First-principles data

According to r2SCAN+rVV10, perovskite SrTiO3 with 1 Zr for Ti in 4 formula units ((110) film at -2% biaxial strain, space group P1, pseudocubic axes a ≤ b) (remark: this method missed its lab check; for one orientation of the dopants; the cell is polar, so this may be a frozen ferroelectric's response; r2SCAN+rVV10 missed a lab check of how strain shifts anatase's soft mode; omits the quantum motion that keeps real SrTiO3 non-polar) has an ω_soft (E ∥ a) of 135 cm-1, a polar soft-mode frequency ωSM along b of 135 cm-1, a soft-mode frequency along the c axis of 69 cm-1, a Δε_soft/ε_ion along a of 0.11, a b-axis soft-mode contribution normalized to the b-axis ionic dielectric constant of 0.27 and a soft-mode dielectric strength normalised to the sum over all polar phonons (E ∥ c) of 0.88.
At the PBEsol level, SrTiO3 in the perovskite structure with 1 La and 1 Al substituting for Sr and Ti, respectively, per 4 f.u. (configuration: lowest energy found, film orientation: (001), biaxial strain: +2%, space group: P1, axes: pseudocubic with a ≤ b) (remark: the same calculation in r2SCAN+rVV10 missed its lab check; functionals disagree on how polar it is; for one orientation of the dopants; the cell is polar, so this may be a frozen ferroelectric's response; r2SCAN+rVV10 missed a lab check of how strain shifts anatase's soft mode; omits the quantum motion that keeps real SrTiO3 non-polar) shows an ω_soft (E ∥ a) of 88 cm-1, a polar soft-mode frequency ωSM along b of 43 cm-1, a soft-mode frequency along the c axis of 132 cm-1, a Δε_soft/ε_ion along a of 0.18, a b-axis soft-mode contribution normalized to the b-axis ionic dielectric constant of 0.27 and a soft-mode dielectric strength normalised to the sum over all polar phonons (E ∥ c) of 0.12.
At the r2SCAN+rVV10 level, Al/Ta co-substituted rutile TiO2 (1 Al and 1 Ta per 8 f.u., each replacing one Ti) ((101) epilayer commensurately strained on IrO2, most stable atomic arrangement identified, sp. gr. P1, crystallographic axes of ideal rutile) (remark: this method missed its lab check; for one orientation of the dopants; r2SCAN+rVV10 missed a lab check of how strain shifts anatase's soft mode; undoped rutile TiO2 comes out much too soft) shows an ω_soft (E ∥ a) of 110 cm-1, a polar soft-mode frequency ωSM along b of 118 cm-1, a soft-mode frequency along the c axis of 220 cm-1, a Δε_soft/ε_ion along a of 0.21, a b-axis soft-mode contribution normalized to the b-axis ionic dielectric constant of 0.37 and a soft-mode dielectric strength normalised to the sum over all polar phonons (E ∥ c) of 0.36.
According to LDA, anatase TiO2 with 1 Ce for Ti in 16 formula units (stress-free, space group C2, the ideal anatase cell's axes a ≤ b) (remark: the same calculation in r2SCAN+rVV10 missed its lab check) has an ω_soft (E ∥ a) of 39 cm-1, a polar soft-mode frequency ωSM along b of 39 cm-1, a soft-mode frequency along the c axis of 278 cm-1, a Δε_soft/ε_ion along a of 0.17, a b-axis soft-mode contribution normalized to the b-axis ionic dielectric constant of 0.17 and a soft-mode dielectric strength normalised to the sum over all polar phonons (E ∥ c) of 0.24.
At the PBEsol level, BaTiO3 (perovskite, 8 f.u. cell, 1 Mg in place of Ba) (unstressed P4mm structure, pseudo-cubic axes ordered a ≤ b ≤ c) (remark: the same calculation in r2SCAN+rVV10 missed its lab check; the cell is polar, so this may be a frozen ferroelectric's response) shows an ω_soft (E ∥ a) of 85 cm-1, a polar soft-mode frequency ωSM along b of 85 cm-1, a soft-mode frequency along the c axis of 153 cm-1, a Δε_soft/ε_ion along a of 0.33, a b-axis soft-mode contribution normalized to the b-axis ionic dielectric constant of 0.33 and a soft-mode dielectric strength normalised to the sum over all polar phonons (E ∥ c) of 0.21.
According to PBEsol, Ga/P co-substituted rutile TiO2 (1 Ga and 1 P per 8 f.u., each replacing one Ti) (energetically most favorable arrangement found, stress-free (P1), referred to the ideal rutile cell with a ≤ b) (remark: the same calculation in r2SCAN+rVV10 missed its lab check; functionals give different space groups; the cell is polar, so this may be a frozen ferroelectric's response; undoped rutile TiO2 comes out much too soft) has an ω_soft (E ∥ a) of 83 cm-1, a polar soft-mode frequency ωSM along b of 83 cm-1, a soft-mode frequency along the c axis of 133 cm-1, a Δε_soft/ε_ion along a of 0.13, a b-axis soft-mode contribution normalized to the b-axis ionic dielectric constant of 0.38 and a soft-mode dielectric strength normalised to the sum over all polar phonons (E ∥ c) of 0.37.
According to r2SCAN+rVV10, perovskite CaZrO3 ((001) film at -3% biaxial strain, space group P21/m, pseudocubic axes a ≤ b) (remark: this method missed its lab check; r2SCAN+rVV10 missed a lab check of how strain shifts anatase's soft mode) has an ω_soft (E ∥ a) of 224 cm-1, a polar soft-mode frequency ωSM along b of 80 cm-1, a soft-mode frequency along the c axis of 116 cm-1, a Δε_soft/ε_ion along a of 0.32, a b-axis soft-mode contribution normalized to the b-axis ionic dielectric constant of 0.50 and a soft-mode dielectric strength normalised to the sum over all polar phonons (E ∥ c) of 0.37.
According to r2SCAN+rVV10, rutile TiO2 with 2 Bi for Ti and 1 O vacancy in 12 formula units (lowest arrangement found, stress-free, space group Pm, the ideal rutile cell's axes a ≤ b) (remark: this method missed its lab check; the rutile cell is partly reconstructed; the rutile cell can't hold a distortion that may lower it; functionals disagree on whether it's polar; the cell is polar, so this may be a frozen ferroelectric's response; its symmetry isn't settled; undoped rutile TiO2 comes out much too soft) has an ω_soft (E ∥ a) of 12 cm-1, a polar soft-mode frequency ωSM along b of 12 cm-1, a soft-mode frequency along the c axis of 110 cm-1, a Δε_soft/ε_ion along a of 0.33, a b-axis soft-mode contribution normalized to the b-axis ionic dielectric constant of 0.33 and a soft-mode dielectric strength normalised to the sum over all polar phonons (E ∥ c) of 0.21.
According to PBEsol, RP-phase Ba3Ti2O7 (film orientation: (001), biaxial strain: -2%, space group: I4/mmm, axes: ideal Ruddlesden-Popper cell with a ≤ b) (remark: the same calculation in r2SCAN+rVV10 missed its lab check; r2SCAN+rVV10 missed a lab check of how strain shifts anatase's soft mode) has an ω_soft (E ∥ a) of 98 cm-1, a polar soft-mode frequency ωSM along b of 98 cm-1, a soft-mode frequency along the c axis of 136 cm-1, a Δε_soft/ε_ion along a of 0.17, a b-axis soft-mode contribution normalized to the b-axis ionic dielectric constant of 0.17 and a soft-mode dielectric strength normalised to the sum over all polar phonons (E ∥ c) of 0.21.
According to LDA, perovskite-structured SrTiO3 ((001) film at +2% biaxial strain, space group Ima2, pseudocubic axes a ≤ b) (remark: the same calculation in r2SCAN+rVV10 missed its lab check; the cell is polar, so this may be a frozen ferroelectric's response; r2SCAN+rVV10 missed a lab check of how strain shifts anatase's soft mode; omits the quantum motion that keeps real SrTiO3 non-polar) has an ω_soft (E ∥ a) of 47 cm-1, a polar soft-mode frequency ωSM along b of 47 cm-1, a soft-mode frequency along the c axis of 73 cm-1, a Δε_soft/ε_ion along a of 0.32, a b-axis soft-mode contribution normalized to the b-axis ionic dielectric constant of 0.32 and a soft-mode dielectric strength normalised to the sum over all polar phonons (E ∥ c) of 0.14.
According to r2SCAN+rVV10, Ca-alloyed rock-salt MgO containing 2 Ca in place of Mg per 16 formula units (one quasi-random cell, stress-free, space group Fmmm, pseudocubic axes a ≤ b ≤ c) (remark: this method missed its lab check) has an ω_soft (E ∥ a) of 321 cm-1, a polar soft-mode frequency ωSM along b of 321 cm-1, a soft-mode frequency along the c axis of 263 cm-1, a Δε_soft/ε_ion along a of 0.14, a b-axis soft-mode contribution normalized to the b-axis ionic dielectric constant of 0.14 and a soft-mode dielectric strength normalised to the sum over all polar phonons (E ∥ c) of 0.13.
At the LDA level, a coherent, periodic (001) multilayer of perovskite-phase SrTiO3 and CaTiO3 (1 and 1 cation planes in turn, stress-free, space group Pmc21, pseudocubic axes a ≤ b) (remark: the same calculation in r2SCAN+rVV10 missed its lab check; the cell is polar, so this may be a frozen ferroelectric's response; omits the quantum motion that keeps real SrTiO3 non-polar) shows an ω_soft (E ∥ a) of 110 cm-1, a polar soft-mode frequency ωSM along b of 110 cm-1, a soft-mode frequency along the c axis of 100 cm-1, a Δε_soft/ε_ion along a of 0.38, a b-axis soft-mode contribution normalized to the b-axis ionic dielectric constant of 0.38 and a soft-mode dielectric strength normalised to the sum over all polar phonons (E ∥ c) of 0.86.
At the LDA level, Al-doped rutile TiO2 with 2 Al replacing Ti and 1 O vacancy per 16 formula units (lowest arrangement found, (110) film at -2% biaxial strain, space group Fmm2, the ideal rutile cell's axes a ≤ b) (remark: the same calculation in r2SCAN+rVV10 missed its lab check; the rutile cell can't hold a distortion that may lower it; for one orientation of the dopants; the cell is polar, so this may be a frozen ferroelectric's response; r2SCAN+rVV10 missed a lab check of how strain shifts anatase's soft mode; undoped rutile TiO2 comes out much too soft) shows an ω_soft (E ∥ a) of 98 cm-1, a polar soft-mode frequency ωSM along b of 98 cm-1, a soft-mode frequency along the c axis of 75 cm-1, a Δε_soft/ε_ion along a of 0.25, a b-axis soft-mode contribution normalized to the b-axis ionic dielectric constant of 0.25 and a soft-mode dielectric strength normalised to the sum over all polar phonons (E ∥ c) of 0.54.
At the LDA level, SrTiO3 (perovskite, 8 f.u. cell, 4 Ba in place of Sr) (one quasi-random cell, (001) film at -2% biaxial strain, space group P42mc, pseudocubic axes a ≤ b) (remark: the same calculation in r2SCAN+rVV10 missed its lab check; for one orientation of the dopants; the cell is polar, so this may be a frozen ferroelectric's response; r2SCAN+rVV10 missed a lab check of how strain shifts anatase's soft mode; omits the quantum motion that keeps real SrTiO3 non-polar) shows an ω_soft (E ∥ a) of 155 cm-1, a polar soft-mode frequency ωSM along b of 155 cm-1, a soft-mode frequency along the c axis of 168 cm-1, a Δε_soft/ε_ion along a of 0.12, a b-axis soft-mode contribution normalized to the b-axis ionic dielectric constant of 0.12 and a soft-mode dielectric strength normalised to the sum over all polar phonons (E ∥ c) of 0.30.
According to LDA, rutile TiO2 with 1 Al for Ti and 1 F for O in 8 formula units (lowest arrangement found, (110) film clamped to the lattice of RuO2, space group Cm, the ideal rutile cell's axes a ≤ b) (remark: the same calculation in r2SCAN+rVV10 missed its lab check; the cell is polar, so this may be a frozen ferroelectric's response; r2SCAN+rVV10 missed a lab check of how strain shifts anatase's soft mode; undoped rutile TiO2 comes out much too soft) has an ω_soft (E ∥ a) of 57 cm-1, a polar soft-mode frequency ωSM along b of 57 cm-1, a soft-mode frequency along the c axis of 107 cm-1, a Δε_soft/ε_ion along a of 0.24, a b-axis soft-mode contribution normalized to the b-axis ionic dielectric constant of 0.24 and a soft-mode dielectric strength normalised to the sum over all polar phonons (E ∥ c) of 0.67.
At the PBEsol level, perovskite SrTiO3 with 1 C for Ti in 4 formula units (stress-free, space group P1, pseudocubic axes a ≤ b ≤ c) (remark: the same calculation in r2SCAN+rVV10 missed its lab check; the cell is polar, so this may be a frozen ferroelectric's response; omits the quantum motion that keeps real SrTiO3 non-polar) shows an ω_soft (E ∥ a) of 146 cm-1, a polar soft-mode frequency ωSM along b of 70 cm-1, a soft-mode frequency along the c axis of 58 cm-1, a Δε_soft/ε_ion along a of 0.11, a b-axis soft-mode contribution normalized to the b-axis ionic dielectric constant of 0.31 and a soft-mode dielectric strength normalised to the sum over all polar phonons (E ∥ c) of 0.35.
At the PBEsol level, perovskite-structured GdScO3 (coherently strained (001) film, biaxial ε∥ = -3%, P21/m symmetry, referred to pseudocubic axes with b ≥ a) (remark: the same calculation in r2SCAN+rVV10 missed its lab check; r2SCAN+rVV10 missed a lab check of how strain shifts anatase's soft mode) shows an ω_soft (E ∥ a) of 173 cm-1, a polar soft-mode frequency ωSM along b of 71 cm-1, a soft-mode frequency along the c axis of 84 cm-1, a Δε_soft/ε_ion along a of 0.17, a b-axis soft-mode contribution normalized to the b-axis ionic dielectric constant of 0.31 and a soft-mode dielectric strength normalised to the sum over all polar phonons (E ∥ c) of 0.22.
At the PBEsol level, the anatase polymorph of TiO2 with substitution of 1 Ti by Y and 1 O by F in every 16 formula units (most favorable arrangement found, cell and ions relaxed, space group Pm, axes referred to ideal anatase, a ≤ b) (remark: the same calculation in r2SCAN+rVV10 missed its lab check; the cell is polar, so this may be a frozen ferroelectric's response) shows an ω_soft (E ∥ a) of 238 cm-1, a polar soft-mode frequency ωSM along b of 159 cm-1, a soft-mode frequency along the c axis of 278 cm-1, a Δε_soft/ε_ion along a of 0.59, a b-axis soft-mode contribution normalized to the b-axis ionic dielectric constant of 0.12 and a soft-mode dielectric strength normalised to the sum over all polar phonons (E ∥ c) of 0.13.
At the LDA level, SrTiO3 (perovskite, 8 f.u. cell, 2 Hf in place of Ti) (one quasi-random cell, stress-free, space group Cmc21, pseudocubic axes a ≤ b ≤ c) (remark: the same calculation in r2SCAN+rVV10 missed its lab check; functionals give different space groups; the cell is polar, so this may be a frozen ferroelectric's response; omits the quantum motion that keeps real SrTiO3 non-polar) shows an ω_soft (E ∥ a) of 38 cm-1, a polar soft-mode frequency ωSM along b of 38 cm-1, a soft-mode frequency along the c axis of 142 cm-1, a Δε_soft/ε_ion along a of 0.63, a b-axis soft-mode contribution normalized to the b-axis ionic dielectric constant of 0.63 and a soft-mode dielectric strength normalised to the sum over all polar phonons (E ∥ c) of 0.37.
According to r2SCAN+rVV10, the rutile modification of TiO2 ((100) film strained 50% of the way to the lattice of IrO2, space group Pnn2, the ideal rutile cell's axes) (remark: this method missed its lab check; functionals give different space groups; the cell is polar, so this may be a frozen ferroelectric's response; r2SCAN+rVV10 missed a lab check of how strain shifts anatase's soft mode; undoped rutile TiO2 comes out much too soft) has an ω_soft (E ∥ a) of 135 cm-1, a polar soft-mode frequency ωSM along b of 137 cm-1, a soft-mode frequency along the c axis of 160 cm-1, a Δε_soft/ε_ion along a of 0.97, a b-axis soft-mode contribution normalized to the b-axis ionic dielectric constant of 0.97 and a soft-mode dielectric strength normalised to the sum over all polar phonons (E ∥ c) of 0.99.
According to r2SCAN+rVV10, perovskite SrTiO3 with 1 Ba for Sr in 4 formula units ((111) film at 0% biaxial strain, space group Pm, pseudocubic axes a ≤ b ≤ c) (remark: this method missed its lab check; for one orientation of the dopants; the cell is polar, so this may be a frozen ferroelectric's response; r2SCAN+rVV10 missed a lab check of how strain shifts anatase's soft mode; omits the quantum motion that keeps real SrTiO3 non-polar) has an ω_soft (E ∥ a) of 89 cm-1, a polar soft-mode frequency ωSM along b of 98 cm-1, a soft-mode frequency along the c axis of 98 cm-1, a Δε_soft/ε_ion along a of 0.81, a b-axis soft-mode contribution normalized to the b-axis ionic dielectric constant of 0.24 and a soft-mode dielectric strength normalised to the sum over all polar phonons (E ∥ c) of 0.24.
At the LDA level, Y-doped rutile TiO2 with 2 Y replacing Ti and 1 O vacancy per 8 formula units ((101) epilayer commensurately strained on MoO2, most stable atomic arrangement identified, sp. gr. P1, crystallographic axes of ideal rutile) (remark: the same calculation in r2SCAN+rVV10 missed its lab check; r2SCAN+rVV10 missed a lab check of how strain shifts anatase's soft mode; undoped rutile TiO2 comes out much too soft) shows an ω_soft (E ∥ a) of 251 cm-1, a polar soft-mode frequency ωSM along b of 251 cm-1, a soft-mode frequency along the c axis of 132 cm-1, a Δε_soft/ε_ion along a of 0.30, a b-axis soft-mode contribution normalized to the b-axis ionic dielectric constant of 0.33 and a soft-mode dielectric strength normalised to the sum over all polar phonons (E ∥ c) of 0.20.
According to r2SCAN+rVV10, RP-phase Sr3Zr2O7 ((001) film at 0% biaxial strain, space group Cmc21, the ideal Ruddlesden-Popper cell's axes a ≤ b) (remark: this method missed its lab check; r2SCAN+rVV10 missed a lab check of how strain shifts anatase's soft mode) has an ω_soft (E ∥ a) of 134 cm-1, a polar soft-mode frequency ωSM along b of 134 cm-1, a soft-mode frequency along the c axis of 158 cm-1, a Δε_soft/ε_ion along a of 0.21, a b-axis soft-mode contribution normalized to the b-axis ionic dielectric constant of 0.21 and a soft-mode dielectric strength normalised to the sum over all polar phonons (E ∥ c) of 0.14.
According to PBEsol, perovskite LaLuO3 (stress-free, space group Pnma, pseudocubic axes a ≤ b ≤ c) (remark: the same calculation in r2SCAN+rVV10 missed its lab check) has an ω_soft (E ∥ a) of 127 cm-1, a polar soft-mode frequency ωSM along b of 127 cm-1, a soft-mode frequency along the c axis of 85 cm-1, a Δε_soft/ε_ion along a of 0.21, a b-axis soft-mode contribution normalized to the b-axis ionic dielectric constant of 0.21 and a soft-mode dielectric strength normalised to the sum over all polar phonons (E ∥ c) of 0.44.